According to rev-vdW-DF2, Ag2Pd3Y3 in P63/mcm, #193 has an electronic DOS in a window of about ±0.4 eV centered on the Fermi energy of 0.615 states/eV per atom.
At the hybrid DFT (HSE06) level, a Nb-on-Ga substitution in delafossite GaCuO2 in R-3m, #166 (25% Nb substitution) shows a total spin moment m_s of the cell of 2 μB.
At the DFT (PBEsol) level, HgZnSeTe in P3m1 (remark: without LO-TO splitting) shows a highest optical phonon frequency at Γ of 190 cm^-1.
According to DFT (PBEsol), PbCd5Sn4Se2Te8 in Amm2, #38 has a formation energy per atom of -0.30 eV per atom.